Computed values

[r²SCAN] Tc₂MnB [Cmcm, No. 63], (0 2 1) slab: work function φ = 4.36 eV
[GGA-PBEsol] MnP-type VAs [Pnma]: G = 98 GPa, Young's modulus E = 244 GPa